Computed values

Formula; Space group; Theory; Remark; ΔH_f [eV/atom]
MoVB2; I41md; r2SCAN; doubtful: it includes the strain energy of another functional's geometry; -0.73
B2PN; P-4m2; r2SCAN; -; -0.33
ErNiAuGa2; P4/nmm; PBE; -; -0.58
ordered In0.5Ga0.5N; I-42d, tetragonal; r²SCAN+D3(BJ)-ATM+SOC; doubtful: it includes the strain energy of another functional's geometry; -0.37
Mn2PtNi5; P4/mmm, tetragonal; PBE; doubtful: it includes the strain energy of another functional's geometry; -0.15
TiZr2N3; P-3m1, trigonal; PET-OMat-S (machine-learned potential); -; -1.77
ScGaSb2; P3m1; RPBE; doubtful: it includes the strain energy of another functional's geometry; -0.29
BaAl2ZrSe6; I-42m; LAK; doubtful: it includes the strain energy of another functional's geometry; -1.01
LaScNb2O8; I-4, tetragonal; PBE; doubtful: it includes the strain energy of another functional's geometry; -3.03
CaPbSn2O6; P4/mmm, tetragonal; r2SCAN; -; -1.97
Hf3CoPd2Si3; P21/m; PBE; -; -0.93
B2AlAs3; P3m1, trigonal; LDA; -; 0.03